First-principles data

Q: What does GGA-PBEsol give for Cu₄TiGeSe₆ [Cm] (remark: doubtful: it relaxed to a cell whose proportions differ from the given one's by over 8%)?
A: The mean atomic volume is 21 Å^3/atom.

Q: What does optB88-vdW give for a neutral V_O center (site 2 of 2) in Y₂MnSnO₆ [R3] (cell size N_atoms = 40)?
A: The net μ_spin per cell is 20 Bohr magnetons and the largest local spin magnetic moment μ_spin is 4.492 Bohr magnetons.

Task: estimate the HSE result for a neutral v_V center in V₂Rh₉Al [P4/mmm] (cell size N_atoms = 48).
Answer: average DOS within approximately ±0.4 eV of the Fermi level 0.571 states/eV per atom

Task: estimate the HSE result for a (110) slab of CsH₂N (thickness: approx. 10 Å, indexing: ordered cell).
Answer: valence band maximum below the vacuum level 3.6 eV

Task: estimate the r²SCAN result for ordered BeHg₀.₅Zn₀.₅S₂ (0 1 0) [Cm] (3.7 Å slab).
Answer: conduction band minimum below the vacuum level 3.4 eV

Task: estimate the HSE result for an As_Te center in ordered CdS₀.₆₂₅Se₀.₁₂₅Te₀.₂₅ [Pmm2] (1/4 substitution).
Answer: theoretical gap between the highest occupied and lowest unoccupied levels 0.000 eV

Task: estimate the HSE result for Ir₃Zn₇ (0 1 0) [C2/m] (7.7 Å slab).
Answer: WF 4.4 eV

Q: What does HSE give for a neutral V_O center (site 5 of 6) in ZnBiO₃ [P1̄] (cell size N_atoms = 40)?
A: The theoretical widest DOS gap near the Fermi level EF is 2.195 eV and the theoretical gap between the highest occupied and lowest unoccupied levels is 2.195 eV.

Task: estimate the r²SCAN result for TiMo₂NbC₄ (0 1 0) [C2/m] (6.1 Å slab).
Answer: theoretical E_gap 0.0 eV

Q: What does PET-OMat-S (machine-learned potential) give for a neutral Si vacancy in La2CoSi [R3m] (28-atom cell, from the pure elements)?
A: The energy of formation is 2.8 eV.

Q: What does GGA-PBEsol give for HfNiGe₂ (1 0 0) [P4/nmm] (3.8 Å slab)?
A: The WF is 4.6 eV.

Task: estimate the GGA-PBEsol result for Ta₇NbPb [Imm2].
Answer: mean atomic volume 18 Å^3/atom

Task: estimate the r²SCAN+rVV10 result for I substituting for Se in Hg2Zn2S3Se [Cm] (1 in 4) (remark: doubtful: it includes the strain energy of another functional's geometry).
Answer: energy of substitution 1.0 eV

Q: What does SOGGA give for Ti₃CrN₄ [Pmmm]?
A: The average DOS within approximately ±0.4 eV of the Fermi level is 0.471 states/eV per atom, the spin polarization near the Fermi level is 10.28 % and the largest local spin magnetic moment μ_spin is 2.198 Bohr magnetons.

Task: estimate the r²SCAN+D3(BJ) result for an Al_Sn center in ZrSnS₂Se₂ [P3̄m1] (1/4 substitution) (remark: doubtful).
Answer: energy of substitution -0.7 eV

Task: estimate the r²SCAN+rVV10 result for a neutral Sn-on-Nb antisite in NbNi2Sn [Fm-3m] (32-atom cell) (remark: doubtful).
Answer: average DOS within approximately ±0.4 eV of the Fermi level 0.543 states/eV per atom